DFT results

Calculations on Al$_4$PAs$_2$Sb in Pmm2, No. 25 with DFT (PBEsol) yield a calculated bandgap energy of 0.8 eV.

Calculations on Hf2ZrNbO8 in Pmm2 (+1.2% biaxial strain in the (010) plane) with MACE-MPA-0 (machine-learned potential) yield an E(ε) − E(0) of 2.586 meV per atom and a mean biaxial stress (tension positive) of 2.955 GPa.